DFT results

Formula; Symmetry; Case; Functional; Remark; Result
GaAg3; P-6m2; on the lattice of AuAg3; rSCAN; doubtful; average band velocity magnitude at EF 11.43 10⁵ m/s
monoclinic ordered In0.5Ga0.5S; P21/m; -; r2SCAN; -; electron effective mass m* 0.40 mₑ